ZnAs (Imm2); r2SCAN meta-GGA; average interband contribution to Im(ε) in the 800–2500 nm range 7.2
Zr3Cu4P2 (P-62m); r2SCAN meta-GGA; average interband contribution to Im(ε) in the 800–2500 nm range 24
AuSnSe (Pnma); r²SCAN+rVV10; average interband contribution to Im(ε) in the 800–2500 nm range 23
AmMg3P3 (P63/mmc); r2SCAN meta-GGA; average interband contribution to Im(ε) in the 800–2500 nm range 4.8
BaLaPt10 (Pmmm); r2SCAN meta-GGA; average interband contribution to Im(ε) in the 800–2500 nm range 43
V4AuC2As (P-6m2); r2SCAN meta-GGA; average interband contribution to Im(ε) in the 800–2500 nm range 49
LaGaGe (Cc); r2SCAN meta-GGA; average interband contribution to Im(ε) in the 800–2500 nm range 36
RhGeSb (P21/c); r2SCAN meta-GGA; average interband contribution to Im(ε) in the 800–2500 nm range 33
NiRh2B2 (C2/c); r2SCAN meta-GGA; average interband contribution to Im(ε) in the 800–2500 nm range 35
Sc3PdPt2Ga3 (P-62m); r2SCAN meta-GGA; average interband contribution to Im(ε) in the 800–2500 nm range 23
Mn3Pd4Ge (I4/mmm); r2SCAN meta-GGA; average interband contribution to Im(ε) in the 800–2500 nm range 39
Pd4Cu3In (I4/mmm); r2SCAN meta-GGA; average interband contribution to Im(ε) in the 800–2500 nm range 28
Pd12Cu3In (P4/mmm); r2SCAN meta-GGA; average interband contribution to Im(ε) in the 800–2500 nm range 38
ZrRhCu2 (I4/mmm); r2SCAN meta-GGA; average interband contribution to Im(ε) in the 800–2500 nm range 11
Y2Ni7Al12 (P-6); r2SCAN meta-GGA; average interband contribution to Im(ε) in the 800–2500 nm range 39
CaCo2Zn (R3m); r2SCAN meta-GGA; average interband contribution to Im(ε) in the 800–2500 nm range 24
Sr2Rh3Sb2 (C2/m); r2SCAN meta-GGA; average interband contribution to Im(ε) in the 800–2500 nm range 24
PaRuGa2 (P21/m); r2SCAN meta-GGA; average interband contribution to Im(ε) in the 800–2500 nm range 29
SrInGe (Pnma); r2SCAN meta-GGA; average interband contribution to Im(ε) in the 800–2500 nm range 21
LaY2Au2Zn2Si4 (Immm); r2SCAN meta-GGA; average interband contribution to Im(ε) in the 800–2500 nm range 25
Y2Cu2Ag (P4/mbm); r2SCAN meta-GGA; average interband contribution to Im(ε) in the 800–2500 nm range 36
Hf2AuAl3 (R-3m); r2SCAN meta-GGA; average interband contribution to Im(ε) in the 800–2500 nm range 33
ZrPd2Pt (Cmcm); r2SCAN meta-GGA; average interband contribution to Im(ε) in the 800–2500 nm range 21
Ni3AuN (Pmmm); r2SCAN meta-GGA; average interband contribution to Im(ε) in the 800–2500 nm range 41